Relaxed structures from a DFT study of In on Zn's site next to N on O's site in ZnO (P63mc)

They can include metastable forms and reference structures, such as a clean host or a free molecule. Learned potentials proposed many of the starting structures, and made any amorphous part.

A periodic cell (InNO149Zn149, charge +1, net moment 1 μB), relaxed in HSE06:
300
Lattice="16.2469 0 0 -8.1234 14.0702 0 0 0 15.663" pbc="T T T"
Zn -0.01 1.887 0.009
Zn 3.249 1.885 0.017
Zn 6.508 1.887 0.009
Zn -4.873 10.28 0.035
Zn -1.62 10.317 0.002
Zn 8.12 10.317 0.001
Zn 0.009 13.136 0.004
Zn 6.489 13.136 0.003
Zn -6.543 13.164 0.059
Zn -3.206 13.164 0.059
O 0.002 1.875 1.989
O 3.249 1.873 1.997
O 6.495 1.875 1.989
O 9.746 1.877 1.978
O 12.998 1.877 1.978
O -1.626 4.691 1.981
O 1.624 4.69 1.981
O 4.873 4.69 1.981
O 8.123 4.692 1.98
O 11.372 4.694 1.975
O -3.25 7.514 1.976
O -0.001 7.506 1.981
O 3.249 7.505 1.979
O 6.498 7.506 1.98
O 9.748 7.514 1.975
O -4.875 10.32 1.999
O -1.631 10.321 1.985
O 1.623 10.32 1.981
O 4.874 10.32 1.98
O 8.129 10.321 1.983
O -6.5 13.134 2.019
O -3.249 13.134 2.019
O -0.005 13.131 1.985
O 3.249 13.133 1.979
O 6.502 13.131 1.985
Zn 1.622 0.948 2.635
Zn 4.875 0.948 2.635
Zn 8.126 0.94 2.609
Zn 11.372 0.94 2.603
Zn 14.619 0.94 2.609
Zn -0.001 3.756 2.608
Zn 3.249 3.758 2.611
Zn 6.499 3.756 2.608
Zn 9.749 3.753 2.602
Zn 12.995 3.753 2.602
Zn -1.625 6.567 2.602
Zn 1.625 6.567 2.605
Zn 4.873 6.567 2.605
Zn 8.123 6.568 2.601
Zn 11.372 6.568 2.599
Zn -3.246 9.378 2.627
Zn 0.002 9.38 2.605
Zn 3.249 9.38 2.604
Zn 6.497 9.38 2.604
Zn 9.744 9.378 2.627
Zn -4.875 12.194 2.642
Zn -1.617 12.191 2.631
Zn 1.627 12.195 2.606
Zn 4.871 12.195 2.606
Zn 8.115 12.191 2.63
O 1.624 0.934 4.617
O 4.873 0.934 4.617
O 8.123 0.938 4.593
O 11.372 0.938 4.587
O 14.621 0.938 4.593
O 0 3.752 4.592
O 3.249 3.751 4.594
O 6.497 3.752 4.592
O 9.748 3.752 4.586
O 12.996 3.752 4.586
O -1.626 6.567 4.587
O 1.624 6.565 4.589
O 4.873 6.565 4.589
O 8.123 6.567 4.586
O 11.372 6.567 4.585
O -3.254 9.382 4.611
O -0.001 9.38 4.59
O 3.249 9.379 4.588
O 6.498 9.381 4.589
O 9.751 9.382 4.611
O -4.875 12.19 4.626
O -1.628 12.195 4.613
O 1.624 12.194 4.59
O 4.873 12.194 4.59
O 8.125 12.195 4.612
Zn -0.007 1.88 5.219
Zn 3.249 1.883 5.226
Zn 6.504 1.88 5.219
Zn 9.75 1.878 5.212
Zn 12.994 1.878 5.212
Zn -1.627 4.69 5.209
Zn 1.624 4.692 5.215
Zn 4.873 4.692 5.215
Zn 8.124 4.69 5.209
Zn 11.372 4.688 5.209
Zn -3.25 7.495 5.213
Zn 0.001 7.502 5.21
Zn 3.249 7.504 5.212
Zn 6.496 7.502 5.21
Zn 9.747 7.495 5.212
Zn -4.875 10.315 5.247
Zn -1.619 10.314 5.221
Zn 1.626 10.318 5.211
Zn 4.871 10.318 5.211
Zn 8.115 10.315 5.22
Zn -6.501 13.132 5.243
Zn -3.249 13.132 5.243
Zn 0.006 13.135 5.218
Zn 3.249 13.134 5.212
Zn 6.491 13.135 5.218
O -0.004 1.876 7.205
O 3.248 1.879 7.211
O 6.501 1.875 7.205
O 9.749 1.876 7.197
O 12.995 1.876 7.197
O -1.626 4.687 7.195
O 1.624 4.689 7.201
O 4.873 4.689 7.201
O 8.123 4.686 7.195
O 11.372 4.688 7.195
O -3.249 7.496 7.201
O 0.001 7.502 7.196
O 3.248 7.503 7.198
O 6.496 7.502 7.196
O 9.746 7.495 7.2
O -1.619 10.314 7.209
O 1.625 10.318 7.197
O 4.871 10.318 7.197
O 8.115 10.315 7.208
O -6.494 13.126 7.242
O -3.257 13.125 7.242
O 0.003 13.133 7.204
O 3.248 13.134 7.197
O 6.494 13.133 7.204
O -4.876 10.315 7.252
Zn 8.129 0.941 7.823
Zn 11.372 0.938 7.821
Zn 14.615 0.941 7.823
Zn 1.621 0.952 7.821
Zn 4.876 0.951 7.822
Zn -0.001 3.755 7.82
Zn 3.248 3.759 7.828
Zn 6.498 3.755 7.82
Zn 9.748 3.751 7.819
Zn 12.996 3.751 7.819
Zn -1.618 6.558 7.818
Zn 1.626 6.565 7.822
Zn 4.871 6.565 7.821
Zn 8.114 6.558 7.818
Zn 11.372 6.557 7.821
Zn -3.229 9.361 7.809
Zn 0.012 9.373 7.823
Zn 3.248 9.377 7.82
Zn 6.485 9.373 7.822
Zn 9.724 9.361 7.807
Zn -1.609 12.189 7.821
Zn 1.63 12.192 7.821
Zn 4.867 12.192 7.82
Zn 8.106 12.189 7.82
Zn -4.875 12.194 7.855
O 1.624 0.947 9.814
O 4.873 0.946 9.814
O 8.124 0.939 9.81
O 11.372 0.938 9.807
O 14.62 0.939 9.81
O 0.002 3.754 9.807
O 3.248 3.752 9.815
O 6.495 3.754 9.807
O 9.747 3.753 9.806
O 12.997 3.753 9.806
O -1.616 6.56 9.804
O 1.627 6.563 9.808
O 4.87 6.563 9.808
O 8.111 6.559 9.803
O 11.372 6.565 9.809
O -3.232 9.363 9.816
O 0.007 9.374 9.81
O 3.248 9.376 9.807
O 6.488 9.373 9.809
O 9.724 9.361 9.813
O -1.612 12.187 9.814
O 1.628 12.19 9.807
O 4.868 12.19 9.807
O 8.108 12.188 9.813
O -4.876 12.166 9.913
Zn -4.879 10.243 10.303
Zn -0.012 1.887 10.429
Zn 3.248 1.886 10.438
Zn 6.509 1.886 10.429
Zn 9.751 1.879 10.432
Zn 12.992 1.879 10.432
Zn -1.625 4.685 10.43
Zn 1.623 4.692 10.434
Zn 4.874 4.692 10.434
Zn 8.121 4.684 10.43
Zn 11.372 4.684 10.433
Zn -3.24 7.47 10.436
Zn 0.006 7.498 10.434
Zn 3.248 7.503 10.432
Zn 6.491 7.497 10.434
Zn 9.736 7.469 10.434
Zn -1.601 10.314 10.436
Zn 1.63 10.316 10.433
Zn 4.865 10.316 10.433
Zn 8.095 10.314 10.434
Zn 0.019 13.137 10.43
Zn 3.248 13.135 10.431
Zn 6.478 13.138 10.43
Zn -6.545 13.154 10.391
Zn -3.206 13.153 10.391
O -0.021 1.893 12.417
O 3.249 1.873 12.431
O 6.519 1.893 12.417
O 9.753 1.881 12.418
O 12.992 1.881 12.418
O -1.626 4.683 12.416
O 1.624 4.688 12.422
O 4.873 4.688 12.422
O 8.123 4.683 12.416
O 11.372 4.689 12.418
O -3.227 7.462 12.418
O 0.006 7.501 12.421
O 3.249 7.504 12.419
O 6.491 7.501 12.421
O 9.725 7.462 12.416
O -1.591 10.324 12.423
O 1.632 10.322 12.42
O 4.865 10.322 12.42
O 8.088 10.324 12.421
O 0.021 13.145 12.418
O 3.249 13.139 12.417
O 6.476 13.145 12.417
O -6.571 13.193 12.412
O -3.178 13.193 12.412
N -4.873 10.21 12.452
Zn 8.138 0.949 13.05
Zn 11.372 0.942 13.045
Zn 14.606 0.949 13.05
Zn 9.75 3.754 13.045
Zn 12.994 3.754 13.045
Zn 1.631 6.564 13.047
Zn 4.867 6.564 13.047
Zn 11.373 6.561 13.044
Zn -3.186 9.33 13.017
Zn 9.682 9.328 13.013
Zn 3.249 9.376 13.047
In -4.875 12.203 13.032
Zn 1.64 12.194 13.047
Zn 4.857 12.194 13.047
Zn 1.593 1.017 13.068
Zn 4.904 1.017 13.068
Zn -0.005 3.766 13.051
Zn 3.249 3.765 13.051
Zn 6.503 3.766 13.051
Zn -1.603 6.545 13.053
Zn 8.101 6.545 13.052
Zn 0.028 9.369 13.052
Zn 6.469 9.369 13.051
Zn -1.554 12.188 13.06
Zn 8.051 12.188 13.059
O 1.625 0.941 15.043
O 4.873 0.941 15.043
O 8.12 0.939 15.035
O 11.372 0.939 15.031
O 14.624 0.939 15.035
O 3.249 3.75 15.035
O 0.001 3.754 15.035
O 6.497 3.754 15.035
O 9.747 3.755 15.031
O 12.997 3.755 15.031
O -1.622 6.568 15.037
O 1.626 6.566 15.032
O 4.873 6.566 15.032
O 8.12 6.569 15.036
O 11.373 6.575 15.03
O -3.25 9.389 15.011
O -0.001 9.383 15.036
O 3.249 9.381 15.032
O 6.5 9.383 15.035
O 9.751 9.39 15.006
O -1.632 12.199 15.036
O 1.623 12.195 15.032
O 4.875 12.195 15.032
O 8.13 12.199 15.035
O -4.874 12.218 15.107
Zn 9.75 1.88 15.657
Zn 12.994 1.88 15.657
Zn -1.627 4.691 15.661
Zn 1.625 4.693 15.661
Zn 4.873 4.694 15.661
Zn 8.125 4.691 15.661
Zn 11.372 4.693 15.654
Zn -3.246 7.502 15.655
Zn 0.005 7.504 15.661
Zn 3.249 7.505 15.659
Zn 6.494 7.504 15.661
Zn 9.745 7.503 15.653
Zn 1.628 10.319 15.661
Zn 4.871 10.319 15.66
Zn 3.249 13.135 15.658

A periodic cell (InNO149Zn149, charge +1, net moment 1 μB), relaxed in HSE06:
300
Lattice="16.2469 0 0 -8.1234 14.0702 0 0 0 15.663" pbc="T T T"
Zn -0.009 1.886 0.007
Zn 3.249 1.89 0.013
Zn 6.506 1.886 0.007
Zn -1.627 4.686 0
Zn 8.124 4.686 0
Zn -3.25 7.479 0.022
Zn 9.747 7.479 0.022
Zn -1.621 10.321 0.019
Zn 8.118 10.321 0.019
Zn 0.006 13.133 0.004
Zn 3.249 13.129 -0.001
Zn 6.492 13.133 0.004
Zn -4.875 10.288 0.054
Zn -6.54 13.167 0.057
Zn -3.209 13.167 0.057
O 0.001 1.876 1.987
O 3.249 1.877 1.992
O 6.497 1.876 1.987
O 9.746 1.873 1.98
O 12.998 1.873 1.98
O -1.626 4.689 1.982
O 1.624 4.693 1.981
O 4.874 4.693 1.981
O 8.123 4.689 1.982
O 11.372 4.687 1.98
O -3.251 7.503 1.996
O -0.002 7.506 1.98
O 3.249 7.506 1.979
O 6.5 7.506 1.98
O 9.749 7.503 1.996
O -4.875 10.322 2.014
O -1.628 10.321 1.995
O 1.622 10.317 1.979
O 4.875 10.317 1.979
O 8.126 10.321 1.995
O -6.502 13.137 2.016
O -3.248 13.137 2.016
O -0.004 13.13 1.985
O 3.249 13.129 1.982
O 6.502 13.13 1.985
Zn 8.124 0.938 2.611
Zn 11.372 0.936 2.606
Zn 14.62 0.938 2.611
Zn 1.623 0.951 2.633
Zn 4.874 0.951 2.633
Zn 9.747 3.748 2.607
Zn 12.997 3.748 2.607
Zn 0 3.756 2.61
Zn 3.249 3.761 2.611
Zn 6.497 3.756 2.61
Zn -1.62 6.563 2.613
Zn 1.625 6.569 2.607
Zn 4.873 6.569 2.607
Zn 8.117 6.563 2.613
Zn 11.372 6.556 2.617
Zn -3.244 9.375 2.63
Zn 0.003 9.378 2.612
Zn 3.249 9.381 2.607
Zn 6.494 9.378 2.612
Zn 9.742 9.375 2.63
Zn -4.875 12.2 2.64
Zn -1.618 12.193 2.633
Zn 1.625 12.192 2.609
Zn 4.872 12.192 2.609
Zn 8.115 12.193 2.633
O 1.624 0.94 4.612
O 4.873 0.94 4.612
O 8.123 0.937 4.594
O 11.372 0.936 4.59
O 14.622 0.937 4.594
O 9.747 3.75 4.591
O 12.998 3.75 4.591
O 0.001 3.753 4.593
O 3.249 3.756 4.594
O 6.497 3.753 4.593
O -1.622 6.565 4.594
O 1.624 6.569 4.592
O 4.873 6.569 4.592
O 8.119 6.565 4.594
O 11.372 6.561 4.596
O -3.25 9.379 4.61
O 0.001 9.38 4.595
O 3.249 9.382 4.592
O 6.496 9.38 4.595
O 9.747 9.379 4.61
O -4.875 12.199 4.619
O -1.626 12.196 4.612
O 1.623 12.192 4.593
O 4.874 12.192 4.593
O 8.123 12.196 4.612
Zn -0.007 1.881 5.221
Zn 3.249 1.886 5.225
Zn 6.504 1.881 5.221
Zn 9.75 1.875 5.215
Zn 12.995 1.875 5.215
Zn -1.626 4.688 5.216
Zn 1.624 4.694 5.217
Zn 4.874 4.694 5.217
Zn 8.124 4.688 5.216
Zn 11.372 4.683 5.218
Zn -3.249 7.495 5.216
Zn 0.001 7.504 5.22
Zn 3.249 7.506 5.217
Zn 6.496 7.504 5.22
Zn 9.746 7.495 5.216
Zn -4.875 10.319 5.229
Zn -1.619 10.316 5.222
Zn 1.626 10.317 5.221
Zn 4.872 10.317 5.221
Zn 8.116 10.316 5.222
Zn -6.502 13.136 5.238
Zn -3.247 13.136 5.238
Zn 0.005 13.134 5.223
Zn 3.249 13.131 5.215
Zn 6.492 13.134 5.223
O -0.005 1.88 7.206
O 3.249 1.885 7.21
O 6.503 1.88 7.206
O 9.749 1.873 7.201
O 12.996 1.873 7.201
O -1.627 4.688 7.201
O 1.624 4.694 7.203
O 4.874 4.694 7.203
O 8.124 4.688 7.201
O 11.372 4.683 7.202
O -3.251 7.494 7.2
O -0.001 7.506 7.207
O 3.249 7.506 7.204
O 6.498 7.506 7.207
O 9.748 7.494 7.2
O -4.875 10.323 7.217
O -1.619 10.317 7.206
O 1.624 10.316 7.207
O 4.874 10.316 7.207
O 8.117 10.317 7.206
O -6.501 13.135 7.229
O -3.248 13.135 7.229
O 0.003 13.132 7.209
O 3.249 13.13 7.201
O 6.495 13.132 7.209
Zn 8.126 0.94 7.825
Zn 11.372 0.936 7.823
Zn 14.618 0.94 7.825
Zn 1.621 0.953 7.819
Zn 4.876 0.953 7.819
Zn 9.747 3.748 7.823
Zn 12.997 3.748 7.823
Zn -0.001 3.758 7.824
Zn 3.249 3.763 7.829
Zn 6.498 3.758 7.824
Zn -1.623 6.562 7.823
Zn 1.625 6.569 7.826
Zn 4.872 6.569 7.826
Zn 8.12 6.562 7.823
Zn 11.372 6.557 7.822
Zn -3.243 9.37 7.801
Zn 0.003 9.378 7.833
Zn 3.249 9.379 7.828
Zn 6.495 9.378 7.833
Zn 9.741 9.37 7.801
Zn -4.875 12.196 7.836
Zn -1.615 12.19 7.822
Zn 1.628 12.192 7.825
Zn 4.869 12.192 7.825
Zn 8.112 12.19 7.822
O 8.123 0.935 9.813
O 11.372 0.933 9.81
O 14.622 0.935 9.813
O 1.622 0.958 9.812
O 4.876 0.958 9.812
O 9.746 3.746 9.81
O 12.998 3.746 9.81
O 0.001 3.759 9.811
O 3.249 3.762 9.817
O 6.497 3.759 9.81
O -1.622 6.561 9.811
O 1.624 6.571 9.814
O 4.874 6.571 9.814
O 8.119 6.561 9.811
O 11.372 6.556 9.811
O -3.239 9.361 9.785
O -0.007 9.382 9.825
O 3.249 9.383 9.817
O 6.504 9.382 9.825
O 9.737 9.361 9.785
O -4.875 12.205 9.845
O -1.617 12.185 9.819
O 1.627 12.19 9.813
O 4.871 12.19 9.813
O 8.114 12.185 9.819
Zn -0.013 1.889 10.429
Zn 3.249 1.892 10.433
Zn 6.51 1.889 10.429
Zn 9.751 1.872 10.433
Zn 12.994 1.872 10.433
Zn -1.629 4.686 10.431
Zn 1.622 4.697 10.435
Zn 4.876 4.697 10.435
Zn 8.126 4.686 10.431
Zn 11.372 4.678 10.431
Zn -3.249 7.488 10.422
Zn -0.002 7.501 10.434
Zn 3.249 7.506 10.435
Zn 6.499 7.501 10.434
Zn 9.746 7.488 10.422
Zn -4.875 10.272 10.387
Zn -1.637 10.306 10.43
Zn 1.624 10.317 10.435
Zn 4.874 10.317 10.435
Zn 8.134 10.306 10.43
Zn 0.011 13.133 10.43
Zn 3.249 13.131 10.433
Zn 6.486 13.133 10.43
Zn -6.527 13.156 10.371
Zn -3.223 13.156 10.371
O -0.021 1.893 12.418
O 3.249 1.884 12.428
O 6.519 1.893 12.418
O 9.75 1.866 12.42
O 12.994 1.866 12.42
O -1.63 4.679 12.418
O 1.621 4.697 12.424
O 4.876 4.697 12.424
O 8.127 4.679 12.418
O 11.372 4.666 12.419
O -3.246 7.455 12.417
O -0.009 7.508 12.425
O 3.249 7.51 12.422
O 6.506 7.508 12.425
O 9.743 7.455 12.417
N -4.875 10.23 12.368
O -1.692 10.309 12.437
O 1.609 10.315 12.426
O 4.888 10.315 12.426
O 8.19 10.309 12.437
O 0.009 13.129 12.421
O 3.249 13.127 12.421
O 6.488 13.129 12.421
O -6.562 13.195 12.406
O -3.187 13.195 12.406
Zn 8.131 0.938 13.05
Zn 11.372 0.932 13.048
Zn 14.613 0.938 13.05
Zn 9.747 3.738 13.047
Zn 12.997 3.738 13.047
Zn 3.249 3.775 13.049
Zn 11.372 6.525 13.05
Zn 1.625 6.575 13.047
Zn 4.873 6.575 13.047
Zn -0.011 9.377 13.047
Zn 3.249 9.383 13.044
Zn 6.508 9.377 13.047
In -4.875 12.197 13.028
Zn 1.598 1.019 13.063
Zn 4.9 1.019 13.063
Zn -0.004 3.766 13.05
Zn 6.502 3.766 13.05
Zn -1.609 6.538 13.052
Zn 8.107 6.538 13.052
Zn -3.226 9.266 13.103
Zn 9.724 9.266 13.103
Zn -1.574 12.187 13.058
Zn 1.634 12.191 13.051
Zn 4.863 12.191 13.051
Zn 8.072 12.187 13.058
O 1.626 0.943 15.039
O 4.871 0.943 15.039
O 8.117 0.934 15.034
O 11.372 0.933 15.034
O 14.627 0.934 15.034
O 9.745 3.747 15.033
O 12.999 3.747 15.033
O 0.001 3.755 15.035
O 3.249 3.756 15.034
O 6.496 3.755 15.035
O -1.626 6.566 15.036
O 1.622 6.572 15.031
O 4.875 6.572 15.031
O 8.124 6.566 15.036
O 11.372 6.562 15.035
O -0.012 9.386 15.029
O 3.249 9.384 15.029
O 6.509 9.386 15.029
O -1.636 12.195 15.035
O 1.621 12.192 15.034
O 4.876 12.192 15.034
O 8.134 12.195 15.035
O -3.254 9.374 15.061
O 9.752 9.374 15.061
O -4.875 12.214 15.107
Zn 9.748 1.871 15.66
Zn 12.996 1.871 15.66
Zn 1.624 4.698 15.661
Zn 4.874 4.698 15.661
Zn 11.372 4.678 15.66
Zn -0.001 7.506 15.661
Zn 3.249 7.508 15.659
Zn 6.498 7.506 15.661
Zn 1.624 10.315 15.658
Zn 4.874 10.315 15.658

A periodic cell (InNO149Zn149), relaxed in HSE06:
300
Lattice="16.2469 0 0 -8.1234 14.0702 0 0 0 15.663" pbc="T T T"
Zn -0.011 1.882 0.006
Zn 6.508 1.882 0.006
Zn 9.751 1.878 -0.001
Zn 12.993 1.878 -0.001
Zn -1.627 4.689 0
Zn 8.124 4.689 0
Zn 11.372 4.686 -0.001
Zn -3.25 7.492 0.006
Zn 9.748 7.492 0.006
Zn -4.875 10.336 0.035
Zn -6.483 13.123 0.035
Zn -3.266 13.123 0.035
Zn 0.01 13.138 0.006
Zn 3.249 13.134 0
Zn 6.488 13.138 0.006
O -0.006 1.883 1.991
O 3.249 1.877 1.986
O 6.504 1.883 1.991
O 9.75 1.877 1.984
O 12.995 1.877 1.984
O -1.626 4.689 1.984
O 1.624 4.692 1.981
O 4.874 4.692 1.981
O 8.124 4.689 1.984
O 11.372 4.688 1.984
O -3.247 7.496 1.991
O 0.001 7.503 1.981
O 3.249 7.504 1.981
O 6.497 7.503 1.981
O 9.745 7.496 1.991
O -4.875 10.291 2.037
O -1.624 10.317 1.986
O 1.626 10.317 1.981
O 4.872 10.317 1.981
O 8.122 10.317 1.986
O -6.523 13.145 2.037
O -3.227 13.145 2.037
O 0.008 13.134 1.991
O 3.249 13.133 1.985
O 6.489 13.134 1.991
Zn 1.621 0.948 2.619
Zn 4.877 0.948 2.619
Zn 8.125 0.939 2.61
Zn 11.372 0.938 2.608
Zn 14.62 0.939 2.61
Zn 0 3.757 2.609
Zn 3.249 3.754 2.602
Zn 6.498 3.757 2.609
Zn 9.748 3.752 2.608
Zn 12.997 3.752 2.608
Zn -1.621 6.564 2.609
Zn 1.625 6.567 2.605
Zn 4.873 6.567 2.605
Zn 8.118 6.564 2.609
Zn 11.372 6.564 2.61
Zn -3.242 9.372 2.619
Zn 0.001 9.379 2.602
Zn 3.249 9.379 2.605
Zn 6.497 9.379 2.602
Zn 9.74 9.372 2.619
Zn -4.875 12.194 2.584
Zn -1.615 12.191 2.619
Zn 1.628 12.191 2.609
Zn 4.869 12.191 2.609
Zn 8.112 12.191 2.619
O 1.622 0.946 4.609
O 4.876 0.946 4.609
O 8.126 0.94 4.595
O 11.372 0.938 4.594
O 14.618 0.94 4.595
O 0 3.756 4.595
O 3.249 3.758 4.59
O 6.498 3.756 4.595
O 9.747 3.752 4.594
O 12.997 3.752 4.594
O -1.622 6.564 4.595
O 1.625 6.567 4.592
O 4.872 6.567 4.592
O 8.119 6.564 4.595
O 11.372 6.562 4.595
O -3.244 9.374 4.609
O 0.004 9.377 4.59
O 3.249 9.379 4.592
O 6.493 9.377 4.59
O 9.742 9.374 4.609
O -4.875 12.194 4.595
O -1.618 12.192 4.609
O 1.627 12.192 4.595
O 4.87 12.192 4.595
O 8.115 12.192 4.609
Zn -0.006 1.881 5.216
Zn 3.249 1.884 5.214
Zn 6.504 1.881 5.216
Zn 9.75 1.877 5.217
Zn 12.995 1.877 5.217
Zn -1.626 4.69 5.217
Zn 1.625 4.692 5.216
Zn 4.873 4.692 5.216
Zn 8.123 4.69 5.217
Zn 11.372 4.687 5.217
Zn -3.249 7.497 5.216
Zn 0.002 7.504 5.216
Zn 3.249 7.504 5.216
Zn 6.496 7.504 5.216
Zn 9.746 7.497 5.216
Zn -4.875 10.319 5.207
Zn -1.618 10.314 5.214
Zn 1.626 10.316 5.216
Zn 4.872 10.316 5.216
Zn 8.116 10.314 5.214
Zn -6.498 13.131 5.207
Zn -3.251 13.131 5.207
Zn 0.006 13.134 5.216
Zn 3.249 13.132 5.217
Zn 6.491 13.134 5.216
O -0.007 1.881 7.202
O 3.249 1.885 7.201
O 6.505 1.881 7.202
O 9.75 1.877 7.203
O 12.994 1.877 7.203
O -1.626 4.689 7.203
O 1.625 4.692 7.203
O 4.873 4.692 7.203
O 8.124 4.689 7.203
O 11.372 4.687 7.203
O -3.249 7.496 7.202
O 0.001 7.503 7.203
O 3.249 7.504 7.204
O 6.496 7.503 7.203
O 9.747 7.496 7.202
O -4.875 10.316 7.206
O -1.617 10.313 7.201
O 1.626 10.317 7.203
O 4.872 10.317 7.203
O 8.115 10.313 7.201
O -6.501 13.133 7.206
O -3.249 13.133 7.206
O 0.007 13.135 7.202
O 3.249 13.133 7.203
O 6.49 13.135 7.202
Zn 1.622 0.948 7.805
Zn 4.876 0.948 7.805
Zn 8.126 0.94 7.824
Zn 11.372 0.938 7.826
Zn 14.618 0.94 7.824
Zn 0 3.756 7.825
Zn 3.249 3.757 7.83
Zn 6.498 3.756 7.825
Zn 9.748 3.752 7.826
Zn 12.997 3.752 7.826
Zn -1.622 6.564 7.825
Zn 1.625 6.567 7.828
Zn 4.872 6.567 7.828
Zn 8.119 6.564 7.825
Zn 11.372 6.562 7.824
Zn -3.242 9.373 7.805
Zn 0.004 9.377 7.83
Zn 3.249 9.379 7.828
Zn 6.493 9.377 7.83
Zn 9.74 9.373 7.805
Zn -4.875 12.194 7.814
Zn -1.615 12.191 7.805
Zn 1.628 12.192 7.825
Zn 4.87 12.192 7.825
Zn 8.113 12.191 7.805
O 8.125 0.939 9.81
O 11.372 0.938 9.812
O 14.62 0.939 9.81
O 1.622 0.955 9.795
O 4.876 0.955 9.795
O 0 3.757 9.811
O 3.249 3.755 9.817
O 6.498 3.757 9.811
O 9.747 3.752 9.812
O 12.997 3.752 9.812
O -1.62 6.564 9.811
O 1.625 6.566 9.815
O 4.873 6.566 9.815
O 8.118 6.564 9.811
O 11.372 6.564 9.81
O -3.236 9.37 9.795
O 0.002 9.379 9.817
O 3.249 9.379 9.815
O 6.496 9.379 9.817
O 9.734 9.37 9.795
O -4.875 12.194 9.826
O -1.609 12.187 9.795
O 1.628 12.191 9.811
O 4.869 12.191 9.811
O 8.107 12.187 9.795
Zn -0.007 1.883 10.43
Zn 3.249 1.878 10.434
Zn 6.504 1.883 10.43
Zn 9.749 1.877 10.436
Zn 12.995 1.877 10.436
Zn -1.626 4.689 10.436
Zn 1.624 4.692 10.439
Zn 4.874 4.692 10.439
Zn 8.124 4.689 10.436
Zn 11.372 4.688 10.436
Zn -3.247 7.495 10.43
Zn 0.001 7.503 10.439
Zn 3.249 7.504 10.439
Zn 6.497 7.503 10.439
Zn 9.745 7.495 10.43
Zn -4.875 10.287 10.362
Zn -1.623 10.317 10.434
Zn 1.626 10.318 10.439
Zn 4.872 10.318 10.439
Zn 8.121 10.317 10.434
Zn -6.527 13.148 10.362
Zn -3.223 13.148 10.362
Zn 0.008 13.134 10.43
Zn 3.249 13.133 10.436
Zn 6.489 13.134 10.429
O -0.017 1.887 12.415
O 3.249 1.863 12.424
O 6.514 1.887 12.415
O 9.752 1.878 12.421
O 12.993 1.878 12.421
O -1.628 4.689 12.421
O 1.625 4.688 12.426
O 4.873 4.688 12.426
O 8.125 4.688 12.421
O 11.372 4.685 12.421
O -3.248 7.484 12.415
O -0.002 7.506 12.426
O 3.249 7.504 12.425
O 6.499 7.506 12.426
O 9.746 7.484 12.415
O -4.875 10.244 12.359
O -1.636 10.324 12.424
O 1.622 10.318 12.426
O 4.875 10.318 12.426
O 8.134 10.324 12.424
O 0.017 13.14 12.415
O 3.249 13.135 12.421
O 6.48 13.14 12.415
O -6.564 13.169 12.359
O -3.186 13.169 12.359
Zn 11.372 0.939 13.049
Zn 9.748 3.751 13.049
Zn 12.996 3.751 13.049
Zn 8.132 0.943 13.051
Zn 14.612 0.943 13.051
Zn 1.598 0.979 13.065
Zn 4.9 0.979 13.065
Zn 3.249 3.75 13.052
Zn -0.005 3.76 13.052
Zn 6.503 3.76 13.052
Zn -1.621 6.558 13.052
Zn 1.625 6.566 13.05
Zn 4.873 6.566 13.05
Zn 8.118 6.558 13.052
Zn 11.372 6.555 13.051
Zn -3.228 9.337 13.065
Zn 9.725 9.337 13.065
Zn -0.003 9.381 13.052
Zn 3.249 9.38 13.05
Zn 6.5 9.381 13.052
In -4.875 12.194 13.105
Zn -1.577 12.197 13.065
Zn 1.633 12.194 13.052
Zn 4.865 12.194 13.052
Zn 8.074 12.197 13.065
O 8.13 0.942 15.035
O 11.372 0.938 15.035
O 14.614 0.942 15.035
O 1.603 0.955 15.036
O 4.895 0.955 15.036
O 3.249 3.746 15.035
O -0.004 3.757 15.035
O 6.501 3.757 15.035
O 9.748 3.752 15.035
O 12.997 3.752 15.035
O -1.623 6.561 15.035
O 1.624 6.566 15.035
O 4.874 6.566 15.035
O 8.12 6.561 15.035
O 11.372 6.557 15.035
O -3.245 9.353 15.036
O -0.006 9.383 15.035
O 3.249 9.38 15.035
O 6.504 9.383 15.035
O 9.743 9.353 15.036
O -1.6 12.203 15.036
O 1.63 12.194 15.035
O 4.868 12.194 15.035
O 8.097 12.203 15.036
N -4.875 12.194 15.14
Zn 3.249 1.858 15.66
Zn 1.626 4.687 15.658
Zn 4.872 4.687 15.658
Zn -0.002 7.506 15.658
Zn 3.249 7.504 15.658
Zn 6.5 7.507 15.658
Zn -1.641 10.327 15.66
Zn 1.621 10.318 15.658
Zn 4.876 10.318 15.658
Zn 8.138 10.327 15.66
